Simulation summary

Calculations on an O atom (bonded to 2 In and 1 Zn at 1.85 to 2.13 Å) in amorphous In-Ga-Zn oxide (In:Ga:Zn = 1:1:2) (defect-free, quenched sample 2) with HSE06 on r2SCAN geometries (remark: such values missed their lab check; a learned potential made the glass) yield a C_Q (e²qQ/h) of ¹⁷O of 6.15 MHz. Calculations on a surface Si atom (bonded to 3 Si, and to C of the adsorbate; 1.4 Å below the adsorbate-free surface's top heavy atom) beside reacted AlMe2Cl (split into CH3AlClF (with F from the slab, on F) and CH3 (on Si)) on Si(100)-(2×1), with one F on each dimer atom (coverage 0.85 per nm²) with HSE06 ΔSCF on r2SCAN+rVV10 geometries (remark: its lab check passed, but had no case like this; other products may be lower) yield a Si 2p3/2 binding energy (referenced to the vacuum level of the adsorbate-free surface, calibrated to one measured line) of 105.84 eV and a XPS chemical shift of Si 2p3/2 from the substrate component of 0.12 eV. Calculations on gaseous MoH(C2H5)Cp2 with ωB97X-D3(BJ) yield a μ_tot of 1.76 D. With rev-vdW-DF2//r2SCAN+rVV10, we obtain for the reaction Zr(HCOO)* + 3 F* → Zr vacancy + ZrF3(HCOO)(g) at a top Zr atom (originally bonded to 6 F) on β-ZrF4(100) (1.54 nm² cell) (remark: not checked against measurements) an energy to desorb the etch product of 3.18 eV.